| formula | space group | case | functional | remark | result |
|---|---|---|---|---|---|
| ferroelectric orthorhombic hafnium(IV) oxide | - | tantalum dopant on a hafnium site, charge 0, spin 1/2, about C1 symmetry, nucleus: O with 1 Ta at 2.02 Å and 2 Hf at 2.13 to 2.15 Å, 2.02 Å from the atom with the most spin | HSE06 | the electron may be partly the host's own | isotropic ¹⁷O HFCC 3.21 MHz; anisotropic ¹⁷O hyperfine coupling constant b (A∥ = a + 2b) -3.23 MHz; ¹⁷O quadrupolar coupling constant C$_{Q}$ 2.57 MHz; EFG asymmetry parameter η 0.25; atomic spin population (Voronoi partitioning) 0.037 electrons; atomic p spin population ρ$_{p}$ (PAW sphere) 0.003 electrons |
| ZnTe | F-43m | Al on Zn's site next to P on Te's site, in its lowest form at each charge | DD-r2SCAN | not checked against measurements | relaxation volume in charge state 0 -18.1 Å³; rate of change of formation energy with (001) in-plane biaxial tensile strain at charge 0 52 meV/%; dE_f/dε for uniaxial stress ∥ [110] (ε > 0 in tension, q = 0, min. over orientations) 24 meV/%; highest slope of formation energy vs. tensile strain among defect orientations, uniaxial stress along [110], charge 0 28 meV/% |
| α-quartz SiO2 | P3221 | Al on Si's site next to As on Si's site, net spin 1 μB at charge -1 and 0 μB at charge -2 | r2SCAN | one charge is never the lowest (negative U); the pair isn't bound at some charges; such values missed their lab check | relaxation energy in charge state -1, from the equilibrium geometry of charge state -2 1.52 eV; Huang-Rhys parameter for charge state -1, from the relaxed geometry of charge state -2 38; effective vibrational quantum ħΩ at charge -1 along the generalized coordinate Q between charge states -1 and -2 33 meV; relaxation energy in charge state -2, from the equilibrium geometry of charge state -1 1.76 eV; Huang-Rhys parameter for charge state -2, from the relaxed geometry of charge state -1 41; effective vibrational quantum ħΩ at charge -2 along the generalized coordinate Q between charge states -1 and -2 37 meV |
| step with initial state cyclo[C(O)CHCHCHCHCH]* and final state CHCHCHCHCHCO* on Rh (100) | - | - | optB88-vdW//rev-vdW-DF2 | the same calculation in rev-vdW-DF2 missed its lab check | energy barrier for the surface reaction from the adsorbed initial state 1.03 eV |
| third intermediate in the aqueous cleavage of the Si-N bond of SiF3-N(SiH3)2 (a cluster model of silicon nitride) by water | - | 4 further explicit waters, in pure water, associative path; at this point: adduct | B3LYP-D4/C-PCM | - | Si(central)–N(leaving) bond length 1.990 Å; silicon–oxygen distance in the new bond 1.640 Å; bond angle between the newly attached and departing groups 88 ° |
| Rh_i in amorphous TeO$_{2}$ | - | E$_{F}$ halfway between the valence and conduction band edges | DD-PBE0 on r2SCAN geometries | not checked against measurements; a learned potential made the glass; no lower charge was tried | energetically favored charge state 1 e |
| Co_i in amorphous Ta$_{2}$O$_{5}$ | - | lowest-energy site per supercell, averaged over supercells | PBEsol on r2SCAN geometries | not checked against measurements; a learned potential made the glass; charge or spin leaves the guest in some cells; an electronic state is unsure; this method may prefer other sites | (+1/0) donor level above the valence band 2.82 eV |
| polar Pca2_1 ZrO$_{2}$(111) slab between the (0001) faces of two ruthenium electrodes shorted together | - | 6 cation planes thick, hcp Ru strained to fit the film, abrupt single-domain model, polarization counted from cubic fluorite, with 1/2 F added for each outermost cation at its top interface, at the bottom electrode | RPBE on r2SCAN+rVV10 geometries | the same calculation in r2SCAN+rVV10 missed its lab check; rough, as the potential in the film isn't linear; includes any change in the interface's bonding | ΔΦ$_{B}$ for electrons (P away from electrode − P toward electrode) -0.14 eV |
| amorphous In-Zn-O with In:Zn = 1:1 | - | O atom (bonded to 2 In and 2 Zn; 3.26 Å from the defect) at interstitial H (charge -1; as H on metal; nearest metals Zn at 1.6 Å, In at 2.0 Å, Zn at 2.4 Å, Zn at 2.7 Å and Zn at 3.1 Å) | HSE06 on r2SCAN geometries | such values missed their lab check; a learned potential made the glass; usually not the lowest form at this charge; includes a lasting rearrangement of the glass | ¹⁷O quadrupole coupling C_Q (eQV_zz/h) 2.17 MHz |
| the gas-phase ligand exchange AlH(C2H5)2 + SiH4 → AlH2(C2H5) + SiH3CH2CH3 | - | - | ωB97M-V//ωB97X-D3(BJ) | not checked against measurements | reaction enthalpy ΔH$_{r}$ (298 K) -3.3 kJ mol⁻¹; Gibbs free energy of the products relative to the reactants at 100 °C and 1 bar -12.0 kJ mol⁻¹; Gibbs free energy of the products relative to the reactants at 200 °C and 1 bar -15.1 kJ mol⁻¹; Gibbs free energy of the products relative to the reactants at 300 °C and 1 bar -18.2 kJ mol⁻¹; Gibbs free energy of the products relative to the reactants at 400 °C and 1 bar -21.5 kJ mol⁻¹ |
| perovskite SrZrO3 with 1 Y for Zr and 1 F for O in 8 formula units | - | lowest arrangement found, stress-free, space group P1, pseudocubic axes a ≤ b ≤ c | LDA | not checked against measurements | length of lattice vector a 4.069 Å; length of lattice vector b 4.076 Å; unit cell parameter c 4.077 Å; formula-unit volume 67.61 Å³; ⟨B–X–B⟩ angle (B = octahedral cation, X = bridging anion) 152.7 °; largest departure of a unit-cell angle from 90° 0.7 ° |
| Ni$_{2}$Al$_{3}$ | No. 164 | solute Co atoms, rich limits from the elemental reference phases or the onset of spontaneous vacancy formation, neglecting secondary compound phases | PBEsol on r2SCAN geometries | the same calculation in r2SCAN missed its lab check; this route is in doubt | activation energy for Al-vacancy-mediated diffusion at equilibrium under Ni-rich conditions, referenced to the most stable site 3.59 eV; Al-rich equilibrium activation enthalpy of diffusion via V_Al, with its most stable site as the zero of energy 7.22 eV |
| an extra Br atom in amorphous Ti37Al27C36 | - | in one cell, at the highest saddle of the easiest endless path, with nearby atoms Ti 2.43, Al 2.45, Al 2.52, Ti 2.77 Å away, without zero-point energy | RPBE on rescaled r2SCAN geometries | not checked against measurements; the chain of hops may not join up in DFT; for H in metallic glasses such barriers are mostly above the measured ones; a learned potential made the glass | E$_{a}$ for permeation from Br$_{2}$(g) per atom 3.34 eV |
| Si(100)-(2×1)-H phase with all dimers doubly occupied as H–Si–Si–H | - | band of the antisymmetric Hf-N stretch of N bonded to two C and Hf (mixed with the rock of CH3 bonded to C; skeletal bend at N bonded to two C and Hf; one mode per cell) at the reacting site after the step Si-H* + Hf(NEt2)4 → Si-Hf(NEt2)3* + HNEt2, simulation cell of 1.2 nm² | rev-vdW-DF2 | not checked against measurements; the product may have lower forms | IR intensity per cell with the field normal to the surface 0.9 km/mol |
| 4H-SiC | P63mc | Pd on Si's site, 4H polytype, charge -2, spin 1, on the hexagonal site of Si, about C3v symmetry, nucleus: Si with 4 C at 1.81 to 1.91 Å, 3.1 Å from the atom with the most spin, mean of 3 alike | HSE06 | the ground state is unsure | atomic spin population (Voronoi partitioning) 0.004 electrons; PAW-sphere s spin population of the atom -0.001 electrons; atomic p spin population ρ$_{p}$ (PAW sphere) -0.002 electrons; integrated d spin density inside the atomic PAW sphere 0.004 electrons |
| wurtzite AlN | P63mc | Li on Al's site next to Y on Al's site, charge -1, spin 1/2, about Cs symmetry, nucleus: Al with 4 N at 1.84 to 1.91 Å, 1.84 Å from the atom with the most spin, mean of 2 alike | DD-PBE0 on HSE06 geometries | the isotropic part lacks core polarization | ²⁷Al isotropic hyperfine coupling constant -25.4 MHz; ²⁷Al dipolar hyperfine coupling b (A$_{∥}$ = a$_{iso}$ + 2b) 0.87 MHz |
| ordered Hf$_{0.5}$Zr$_{0.5}$O$_{2}$ | No. 7 | oxygen interstitial adjacent to a tungsten dopant on a hafnium site, polar orthorhombic phase, Hf and Zr in alternate (001) planes, charge 0, at a 3-fold site of O, C1 symmetry, local vibrational mode: the highest of 2, mainly a stretch of W-O | r2SCAN | its lab check passed, but had no case like this | harmonic vibrational wavenumber 848 cm⁻¹; harmonic wavenumber after ¹⁶O → ¹⁸O isotopic substitution of the defect's oxygen 836 cm⁻¹ |
| platinum dialuminide | No. 225 | cadmium dopant on a platinum site, rich limits from the elemental reference phases or the onset of spontaneous vacancy formation, neglecting secondary compound phases | optB86b-vdW on r2SCAN geometries | not checked against measurements | Cd impurity formation energy in the Pt-rich limit, referenced to bulk Cd 3.14 eV; Cd impurity formation energy in the Al-rich limit, referenced to bulk Cd 0.49 eV |
| otherwise adsorbate-free InP(110) surface | - | reaction In(CH3)2* → InCH3* + CH3* (decomposition of an adsorbed fragment; the group's CH3 moves to a surface In atom that is bonded to its site, and its In atom bonds to a surface In atom that is bonded to its site) at two bonded surface atoms (In-CH3 and P-In(CH3)2), surface supercell of 1.47 nm² | transition-state theory on RPBE//r2SCAN+rVV10 | r2SCAN+rVV10 missed its lab check on barriers; the surface rearranged as it relaxed | common logarithm of the rate constant in s⁻¹ for going from the path's initial state over the barrier at 400 °C 8.7; common logarithm of the rate constant in s⁻¹ for going from the path's initial state over the barrier at 550 °C 9.5; common logarithm of the rate constant in s⁻¹ for going from the path's initial state over the barrier at 700 °C 10.0 |
| gas-phase ligand exchange Ni(EtCp)2 + Al(CH3)3 → Ni(EtCp)(CH3) + Al(EtCp)(CH3)2 | - | - | PBE0-D3(BJ)//ωB97X-D3(BJ) | not checked against measurements | reaction enthalpy ΔH$_{r}$ (298 K) 102.2 kJ mol⁻¹ |
| reactant complex of the gas-phase protolysis Ti(N(CH3)2)2Cl2 + N2H4 → Ti(N(CH3)2)(NH2NH)Cl2 + HN(CH3)2 | - | singlet spin state | PW6B95-D3(BJ)//ωB97X-D3(BJ) | not checked against measurements | ΔH_298 with respect to the isolated reactants -59.8 kJ mol⁻¹ |
| the reaction AlH(CH3)2* → AlH(CH3)* + CH3* on Al/Rh-terminated RhAl(110) precovered with 5.9 Cl per nm² | - | 1.01 nm² cell | harmonic transition-state theory on r2SCAN+rVV10//rev-vdW-DF2 | the same calculation in rev-vdW-DF2 missed its lab check on clean surfaces' barriers; a bond is so stretched that an adsorbate may be little more than its pieces; the layer rearranges into a higher form than its reference, and a lower one may exist; it may split as it lands; no saddle, and the path may rise further | log10(k$_{f}$/s⁻¹) at 200 °C 8.2; log10(k$_{f}$/s⁻¹) at 300 °C 9.0; log10(k$_{f}$/s⁻¹) at 400 °C 9.5 |
| bare Ru(0001) | - | C atom (bonded to 3 H and C; one of 8 alike) of intact adsorbed Hf(OiPr)4, coverage 0.63 per nm² | RPBE ΔSCF on r2SCAN+rVV10 geometries | not checked against measurements | core-level C 1s binding-energy shift (relative to C bonded to 3 H and C in gaseous Hf(OiPr)4, after adding the adsorbate-free surface's work function) -0.76 eV |
| amorphous Ga2O3 | - | O atom (bonded to 3 Ga at 1.87 to 2.10 Å), defect-free, quenched sample 6 | LAK on r2SCAN geometries | such values missed their lab check; a learned potential made the glass | ¹⁷O quadrupole coupling C_Q (eQV_zz/h) 3.94 MHz |